Simulation summary

r²SCAN predicts that a neutral missing H atom (v(H)) (site 2 of 2) in CsH4MnO2F4 (C2/c) (supercell size: 24 atoms) has a calculated energy of the lowest unoccupied state relative to the highest occupied state of 1.374 eV.
GFN1-xTB (tight binding) predicts that a Ga substitutional on Si (Ga(Si)) in ordered Si0.5Ge0.5 (Pmmn) (substitution level 1/16) has a calculated energy of the lowest unoccupied state relative to the highest occupied state of 0.000 eV.
HSE gives a substitutional Cl dopant (Cl(Si)) in diamond cubic silicon (substitution level 1/32) a calculated energy of the lowest unoccupied state relative to the highest occupied state of 0.000 eV, a M_tot per cell of 1 μB and a maximum site-projected spin moment of 0.090 μB.
GGA-PBEsol gives a Mn substitutional on W (Mn(W)) in WBa2O5 (Pnma) (substitution level 1/4) a calculated energy of the lowest unoccupied state relative to the highest occupied state of 0.000 eV.